Computed values

PBE0 gives GdH2NO5 (P2_1) (remark: in its own antiferromagnetic order) a magnetic moment of 0.00 μB/atom.